Calculated properties

gaseous Mg(OH)(OMe), name: hydroxo(methoxo)magnesium by binary-encounter-Bethe (BEB) theory on G0W0 levels//ωB97X-D3(BJ) (remark: not checked against measurements) → total electron-impact ionization cross section Q_ion(70 eV) 9.80 Å², total electron-impact ionization cross section Q_ion(100 eV) 9.65 Å², total electron-impact ionization cross section Q_ion(200 eV) 7.83 Å², total electron-impact ionization cross section Q_ion(500 eV) 4.68 Å², total electron-impact ionization cross section Q_ion(1000 eV) 2.86 Å²
V_Si near the interface of HfO₂ over SiO₂ on Si₀.₅Ge₀.₅(001) biaxially strained to Si, depth 7.4 Å into Si₀.₅Ge₀.₅ from interface 1 (top Si₀.₅Ge₀.₅(001)/SiO₂ interface), bonded to 4 Si by HSE (remark: one site in one model; the defect moves or rebonds away from this site; its rebonding leaves an atom further out short of a bond) → net spin magnetic moment in charge state -2 0.00 Bohr magnetons, minimum silicon–silicon separation across the vacancy in the -2 charge state 2.34 Å
Be-doped InAlP₂ (P-4m2, 6.25% of In sites substituted, 6.8×10²⁰ cm⁻³), ordered alloy phase, periodic dopants in the neutral charge state, undoped r2SCAN lattice vectors, spin-orbit effects omitted by r²SCAN (remark: not checked against measurements) → penetration of the Fermi level into the valence band of the impurity-free host with as many holes in a uniform negative background 0.211 eV
4H-SiC, (As_{Si}–Mg_{Si}) defect complex, 4H polytype, charge +1, spin 1, on the hexagonal site of Si and the quasi-cubic site of Si, about Cs symmetry, nucleus: Si with 4 C at 1.86 to 1.90 Å, 1.86 Å from the atom with the most spin by r²SCAN on HSE06 geometries (remark: the isotropic part lacks core polarization) → isotropic ²⁹Si hyperfine parameter A_iso 13.9 MHz, anisotropic ²⁹Si hyperfine constant b (A∥ = a + 2b) 0.13 MHz
bixbyite In2O3 (Ia-3), Ga on In's site next to N on O's site, charge +2, C1 symmetry by RPBE at r²SCAN's lattice → d(N–O) at the defect 1.372 Å
GaAs, (Si_{Ga}–V_{As}) defect complex, ground-state configuration in each charge state by r²SCAN (remark: the pair may not be bound) → algebraically smallest eigenvalue of P_ij, the elastic dipole tensor, in the +2 charge state with E_F at the valence-band edge (positive if the crystal expands) 1.5 eV, intermediate principal double-force moment of the defect (elastic dipole, positive = expansive), charge +2, Fermi level at the top of the valence band 1.5 eV, largest eigenvalue of the defect force-dipole tensor at charge +2, with the Fermi level at the valence band edge (positive when the defect expands the lattice) 2.4 eV
perovskite SrHfO₃ with 1 Zn_Hf and 2 Ta_Hf substitutions in 8 formula units, minimum-energy arrangement found, unstressed, SG P1̄, axes of the pseudocubic cell labeled a ≤ b ≤ c, single domain, T = 0 K, fixed strain by GGA-PBEsol (remark: not checked against measurements) → effective dielectric constant along the b axis over a ±1 MV/cm field range 36.4, ΔP_b from 0 to 1 MV/cm (E ∥ b) 3.13 μC cm⁻², energy stored per unit volume in a 1 MV/cm field parallel to b 1.56 J/cm³
amorphous In-Ga-Zn oxide (In:Ga:Zn = 1:3:2), O atom (neighbours Ga at 1.93 Å (which has 3 O), Ga at 1.97 Å (4 O), Zn at 2.10 Å (5 O), In at 2.27 Å (5 O); 2.87 Å from the defect) at an O vacancy (charge 0; the missing O was bonded to 2 Ga and 1 Zn; nearest metals Ga at 1.5 Å, Ga at 1.5 Å, Zn at 2.0 Å, Ga at 2.9 Å and Zn at 3.5 Å), 1 eV broadening, energy scale calibrated to ZnO's measured peak by LAK with a full core hole on r²SCAN geometries (remark: not checked against measurements; a learned potential made the glass) → peak absorption cross section at the oxygen K edge (1st peak out of 3) 0.93 Mb, O K-edge XAS peak cross-section (peak 2 of 3) 1.04 Mb, O K-edge XANES intensity at the top of peak 3 of 3 (as a cross section) 0.84 Mb